Calculated properties

Q: What does B3LYP-D4/C-PCM give for the second transition state in the aqueous cleavage of the Si-Si bond of Si(AsH2)(SiH3)(OH)-SiH3 (a cluster model of silicon with arsenic) by HF (3 further explicit waters, etchant at 1 mol/L, associative path; at this point: Si-Si breaks and 2 H transfers)?
A: The Si-Si distance (bond to the leaving group) is 3.444 Å and the magnitude of the imaginary frequency is 80 cm-1.

Q: What does B3LYP-D4/C-PCM give for the first intermediate in the aqueous cleavage of the Si-Si bond of Si(OH)-Si under the dimer of a nine-atom cage cut from Si(100) and capped with H (a cluster model of silicon) by HF2⁻ (3 further explicit waters, etchant at 1 mol/L, associative path; at this point: adduct)?
A: The Si-Si distance (bond to the leaving group) is 2.465 Å, the Si-F distance (new bond) is 1.862 Å and the angle between the new bond and the bond to the leaving group is 176 degrees.

Task: estimate the B3LYP-D4/C-PCM result for the first transition state in the aqueous cleavage of the Si-Si bond of Si(GeH3)2(OH)-SiH3 (a cluster model of SiGe) by HF (3 further explicit waters, etchant at 1 mol/L, associative path; at this point: Si-F forms and 2 H transfers).
Answer: Si-Si distance (bond to the leaving group) 2.348 Å, magnitude of the imaginary frequency 245 cm-1, Si-F distance (forming bond) 1.916 Å and angle between the forming bond and the bond to the leaving group 89 degrees

Q: What does B3LYP-D4/C-PCM give for the intermediate in the aqueous cleavage of the Si-Si bond of SiH(SiH3)2-SiH3 (a cluster model of silicon) by F⁻ (3 further explicit waters, etchant at 1 mol/L, direct path with no adduct; at this point: with the bond broken and a new group on the center)?
A: The Si-Si distance (bond to the leaving group) is 4.419 Å.

Q: What does B3LYP-D4/C-PCM give for the second transition state in the aqueous oxidation of the Si-Si bond of Si(SiH3)(OH)F-SiH3 (a cluster model of silicon) by peracetic acid (3 further explicit waters, etchant at 1 mol/L, multistep oxidation; at this point: Si-O forms, Si-Si breaks and O-O breaks)?
A: The Si-Si distance (bond to the leaving group) is 2.434 Å and the magnitude of the imaginary frequency is 410 cm-1.

Task: estimate the B3LYP-D4/C-PCM result for the first transition state in the aqueous cleavage of the Si-Si bond of Si(SiH3)(CH3)(OH)-SiH3 (a cluster model of silicon with carbon) by HF2⁻ (3 further explicit waters, etchant at 1 mol/L, associative path; at this point: Si-F forms).
Answer: Si-Si distance (bond to the leaving group) 2.348 Å, magnitude of the imaginary frequency 114 cm-1, Si-F distance (forming bond) 2.103 Å and angle between the forming bond and the bond to the leaving group 78 degrees

Task: estimate the ωB97X-D3(BJ) result for gaseous Si(SiH3)F (name: fluoro(silyl)silicon).
Answer: Si-Si distance 2.415 Å, Si-F distance (center to ligand) 1.625 Å and F-Si-Si angle (at the central atom) 95 degrees

Q: What does B3LYP-D4/C-PCM give for the fourth transition state in the aqueous cleavage of the Si-Si bond of Si(OH)3-SiH3 (a cluster model of silicon) by HF2⁻ with NH4⁺ (3 further explicit waters, etchant at 1 mol/L, its parts already together, associative path; at this point: 2 H transfers)?
A: The Si-Si distance (bond to the leaving group) is 4.868 Å and the magnitude of the imaginary frequency is 390 cm-1.

Q: What does B3LYP-D4/C-PCM give for the third transition state in the aqueous cleavage of the Si-Si bond of SiH(SiH3)(OH)-SiH3 (a cluster model of silicon) by water (3 further explicit waters, in pure water, associative path; at this point: H transfer)?
A: The Si-Si distance (bond to the leaving group) is 4.015 Å and the magnitude of the imaginary frequency is 924 cm-1.

Task: estimate the ωB97X-D3(BJ) result for the gas-phase reaction SiCl(CH3)3 + SiH(OSiH3)3 → Si(CH3)3(Si(OSiH3)3) + HCl (second reactant: a molecular model of a hydride; surface modeled: silica).
Answer: Si-Si distance (new bond in the first product) 2.32 Å, Si-Si Mayer bond order (new bond in the first product) 0.89, Hirshfeld charge on the Si at the reaction site in the first product 0.30 e, H-Cl distance (new bond in the second product) 1.28 Å and H-Cl Mayer bond order (new bond in the second product) 0.99

Q: What does B3LYP-D4/C-PCM give for aqueous SiHF-Si on an edge of a ten-atom cage cut from silicon and capped with H, as on a (100) face (unreacted, with the bond to be attacked shown as a dash)?
A: The Si-Si distance (bond to the leaving group) is 2.346 Å.

Q: What does B3LYP-D4/C-PCM give for the first intermediate in the aqueous oxidation of the Si-Si bond of Si(OH)3-SiH3 (a cluster model of silicon) by H2O2 (2 further explicit waters, etchant at 1 mol/L, multistep oxidation; at this point: adduct)?
A: The Si-Si distance (bond to the leaving group) is 2.374 Å.

Task: estimate the B3LYP-D4/C-PCM result for the second transition state in the aqueous cleavage of the Si-Si bond of SiH(OSiH3)2-SiH3 (a cluster model of silicon's native oxide) by water (3 further explicit waters, in pure water, associative path; at this point: Si-Si breaks).
Answer: Si-Si distance (bond to the leaving group) 3.034 Å and magnitude of the imaginary frequency 119 cm-1

Task: estimate the B3LYP-D4/C-PCM result for the intermediate in the aqueous oxidation of the Si-Si bond of Si(OH)3-SiH3 (a cluster model of silicon) by H2O2 (1 further explicit water, etchant at 1 mol/L, multistep oxidation; at this point: adduct).
Answer: Si-Si distance (bond to the leaving group) 2.351 Å

Task: estimate the B3LYP-D4/C-PCM result for the first transition state in the aqueous oxidation of the Si-Si bond of Si(OSiH3)(SiH3)(OH)-SiH3 (a cluster model of silicon with oxygen) by H2O2 (3 further explicit waters, etchant at 1 mol/L, multistep oxidation; at this point: Si-O forms and 3 H transfers).
Answer: Si-Si distance (bond to the leaving group) 2.367 Å, magnitude of the imaginary frequency 623 cm-1, Si-O distance (forming bond) 1.891 Å and angle between the forming bond and the bond to the leaving group 85 degrees

Task: estimate the ωB97X-D3(BJ) result for gaseous Si(SiMe3)F3⁻ (doublet, anion of: trifluoro(trimethylsilyl)silane) (remark: the ion is at best metastable).
Answer: Si-Si distance 2.422 Å, shortest Si-F distance (center to ligand) 1.653 Å, longest Si-F distance (center to ligand) 1.675 Å, smallest F-Si-F angle (at the central atom) 95 degrees, largest F-Si-F angle (at the central atom) 104 degrees and smallest F-Si-Si angle (at the central atom) 97 degrees

Q: What does ωB97X-D3(BJ) give for the pre-reactive complex for the oxidative addition reaction RhCl(CO) + Si2H6 → Rh(SiH3)2Cl(CO) in the gas phase (spin multiplicity 3)?
A: The Si-Si distance (bond that the reaction breaks) is 2.33 Å, the Si-Si Mayer bond order (bond that the reaction breaks) is 0.93, the Rh-Si distance (shorter bond that the reaction forms) is 2.42 Å, the Rh-Si Mayer bond order (shorter bond that the reaction forms) is 0.49, the Rh-Si distance (longer bond that the reaction forms) is 4.04 Å and the Rh-Si Mayer bond order (longer bond that the reaction forms) is 0.00.

Q: What does B3LYP-D4/C-PCM give for the transition state in the aqueous oxidation of the Si-Si bond of SiH(SiH3)2-SiH3 (a cluster model of silicon) by H2O2 with H3O⁺ (3 further explicit waters, etchant at 1 mol/L, its parts already together, one-step oxidation; at this point: 2 Si-O bonds form, Si-Si breaks, O-O breaks and 2 H transfers)?
A: The Si-Si distance (bond to the leaving group) is 2.458 Å, the magnitude of the imaginary frequency is 610 cm-1, the Si-O distance (forming bond) is 2.632 Å and the angle between the forming bond and the bond to the leaving group is 50 degrees.

Task: estimate the B3LYP-D4/C-PCM result for the first intermediate in the aqueous cleavage of the Si-Si bond of SiH(OH)-SiH2 in the ring SiH(OH)(SiH2)4 (a cluster model of amorphous silicon) by HF2⁻ (3 further explicit waters, etchant at 1 mol/L, associative path; at this point: adduct).
Answer: Si-Si distance (bond to the leaving group) 2.351 Å, Si-F distance (new bond) 1.896 Å and angle between the new bond and the bond to the leaving group 85 degrees

Task: estimate the ωB97X-D3(BJ) result for gaseous Si(SiH3)Cl⁻ (doublet, anion of: chloro(silyl)silicon).
Answer: Si-Si distance 2.350 Å, Si-Cl distance (center to ligand) 2.227 Å and Cl-Si-Si angle (at the central atom) 92 degrees

Q: What does B3LYP-D4/C-PCM give for the intermediate in the aqueous oxidation of the Si-Si bond of SiH(GeH3)(SiH3)-SiH3 (a cluster model of SiGe) by HO2⁻ (3 further explicit waters, etchant at 1 mol/L, multistep oxidation; at this point: with the bond whole)?
A: The Si-Si distance (bond to the leaving group) is 2.372 Å.

Q: What does B3LYP-D4/C-PCM give for the second transition state in the aqueous oxidation of the Si-Si bond of Si(SiH3)(OH)2-SiH3 (a cluster model of silicon) by HO2⁻ (3 further explicit waters, etchant at 1 mol/L, multistep oxidation; at this point: Si-O forms, Si-Si breaks, O-O breaks and 3 H transfers)?
A: The Si-Si distance (bond to the leaving group) is 2.483 Å and the magnitude of the imaginary frequency is 220 cm-1.

Task: estimate the B3LYP-D4/C-PCM result for the first transition state in the aqueous oxidation of the Si-Si bond of Si(SiH3)(OH)F-SiH3 (a cluster model of silicon) by HO2⁻ (3 further explicit waters, etchant at 1 mol/L, multistep oxidation; at this point: Si-O forms and 2 H transfers).
Answer: Si-Si distance (bond to the leaving group) 2.347 Å, magnitude of the imaginary frequency 720 cm-1, Si-O distance (forming bond) 2.625 Å and angle between the forming bond and the bond to the leaving group 71 degrees

Task: estimate the B3LYP-D4/C-PCM result for the second transition state in the aqueous cleavage of the Si-Si bond of SiH2(OH)-Si(OH)3 (a cluster model of silicon) by HF2⁻ (3 further explicit waters, etchant at 1 mol/L, associative path; at this point: Si-F forms).
Answer: Si-Si distance (bond to the leaving group) 2.353 Å, magnitude of the imaginary frequency 153 cm-1, Si-F distance (forming bond) 2.249 Å and angle between the forming bond and the bond to the leaving group 78 degrees